{"compound": "ReSeTe", "space_group": "P-6m2", "method": "LDA", "N(E) within ~0.2 eV of EF [states/eV per atom]": 0.978}
{"compound": "barium monosilicide (BaSi)", "space_group": "Cmcm", "system": "-1.5% equibiaxial strain in (001)", "method": "PBE", "remark": "doubtful", "N(E) within ~0.2 eV of EF [states/eV per atom]": 0.266, "⟨vF⟩ [10⁵ m/s]": 2.785}
{"compound": "NaSn3", "space_group": "Pm-3m", "system": "+2.4% uniaxial deformation along [001]", "method": "PW91", "N(E) within ~0.2 eV of EF [states/eV per atom]": 0.436}
{"compound": "barium iron niobate (Ba2FeNbO6)", "space_group": "P4/mmm", "system": "-3% equibiaxial strain in (110)", "method": "r2SCAN+rVV10", "remark": "not the ground state", "N(E) within ~0.2 eV of EF [states/eV per atom]": 0.130, "degree of spin polarisation around EF [%]": -37.87, "largest atomic spin magnetic moment [Bohr magnetons]": 3.981}